Computed values

MnAl6Si2 (P-62m) | r²SCAN | shear modulus: 51.8 GPa | Young's modulus: 131 GPa | Poisson ratio: 0.26 | density: 3.27 g/cm³ | hydrostatic bulk modulus: 88.9 GPa | universal anisotropy index: 0.21
Ni3PtO2(BO3)2 (C2/m) | r2SCAN+U | shear modulus: 75.3 GPa | Young's modulus: 198 GPa | Poisson ratio: 0.32 | density: 6.42 g/cm³ | hydrostatic bulk modulus: 178 GPa | universal anisotropy index: 0.72
Sc6Mn2Sn (Immm) | r²SCAN | shear modulus: 34.4 GPa | Young's modulus: 87.2 GPa | Poisson ratio: 0.27 | density: 4.21 g/cm³ | hydrostatic bulk modulus: 62.1 GPa | universal anisotropy index: 0.25
AgAt (F-43m) | r2SCAN+rVV10 | shear modulus: 3.6 GPa | Young's modulus: 10.5 GPa | Poisson ratio: 0.44 | density: 7.03 g/cm³ | hydrostatic bulk modulus: 30.1 GPa | universal anisotropy index: 2.2
LaMgMnSnO6 (Pc) | r2SCAN+U | shear modulus: 69.1 GPa | Young's modulus: 179 GPa | Poisson ratio: 0.29 | density: 6.00 g/cm³ | hydrostatic bulk modulus: 138 GPa | universal anisotropy index: 0.34
CaZnSbF (P4/nmm) | r²SCAN | shear modulus: 20.9 GPa | Young's modulus: 55.8 GPa | Poisson ratio: 0.33 | density: 5.13 g/cm³ | hydrostatic bulk modulus: 55.6 GPa | universal anisotropy index: 1.8
YIr2Al3 (P6/mmm) | r²SCAN | shear modulus: 84.2 GPa | Young's modulus: 214 GPa | Poisson ratio: 0.27 | density: 8.99 g/cm³ | hydrostatic bulk modulus: 152 GPa | universal anisotropy index: 0.12
ScZrB4 (Immm) | r²SCAN | shear modulus: 225 GPa | Young's modulus: 504 GPa | Poisson ratio: 0.12 | density: 4.88 g/cm³ | hydrostatic bulk modulus: 220 GPa | universal anisotropy index: 0.09
Mn4SiAsP2 (Pmm2) | r²SCAN | shear modulus: 68.5 GPa | Young's modulus: 162 GPa | Poisson ratio: 0.19 | density: 5.38 g/cm³ | hydrostatic bulk modulus: 85.2 GPa | universal anisotropy index: 0.46
Y6RhAg5 (Cmmm) | r²SCAN | shear modulus: 28.2 GPa | Young's modulus: 75.5 GPa | Poisson ratio: 0.34 | density: 7.03 g/cm³ | hydrostatic bulk modulus: 77.4 GPa | universal anisotropy index: 0.10
Ni9RuAl2 (P4/mmm) | r²SCAN | shear modulus: 99.0 GPa | Young's modulus: 256 GPa | Poisson ratio: 0.29 | density: 8.46 g/cm³ | hydrostatic bulk modulus: 204 GPa | universal anisotropy index: 1.0
Ag5(PO4)Te (P4/nmm) | r²SCAN | shear modulus: 19.3 GPa | Young's modulus: 52.7 GPa | Poisson ratio: 0.37 | density: 7.02 g/cm³ | hydrostatic bulk modulus: 66.6 GPa | universal anisotropy index: 1.2